Calculated properties

- MgZn4S5 in R3m, no. 160, (0001) biaxial strain, ε = -1.5%: PBE+D3 reciprocal of the direction-averaged inverse hole effective mass 0.506 m₀
- AlGa2SbAs2 in P3m1, no. 156: r2SCAN (remark: doubtful: the gap is so narrow that the bands may be inverted) reciprocal of the direction-averaged inverse hole effective mass 0.126 m₀
- akimotoite (magnesium metasilicate), (0001) plane strained biaxially by -3%, remaining dimensions unchanged: PBE (remark: doubtful) reciprocal of the direction-averaged inverse hole effective mass 2.770 m₀
- Li3PS2Se2 in P-42m, no. 111, Cmm2 configuration, 57% heteroatomic pairs: PBE reciprocal of the direction-averaged inverse hole effective mass 1.899 m₀, arithmetic mean of the Voigt and Reuss shear moduli 12.18 GPa, modulus of elasticity (Hill average) 32.12 GPa, frequency of the highest optical mode at Γ in the computed cell 521.7 1/cm, Voigt-Reuss-Hill Poisson ratio ν_VRH 0.319, polycrystalline longitudinal sound velocity 4.173 km/s
- Na2PtO2 in Immm, -2.4% biaxial strain in the (001) plane: PBEsol reciprocal of the direction-averaged inverse hole effective mass 2.301 m₀
- PtSnS in P213, no. 198, applied [110]–[001] shear of +3.38%: PBEsol (remark: doubtful) reciprocal of the direction-averaged inverse hole effective mass 0.334 m₀
- WMoS4 in R3m, no. 160: PBE+D3(BJ) reciprocal of the direction-averaged inverse hole effective mass 0.660 m₀
- Ag2TaNbO6 in R3, no. 146, (0001) biaxial strain, ε = +3%: optB86b-vdW (remark: doubtful) reciprocal of the direction-averaged inverse hole effective mass 2.522 m₀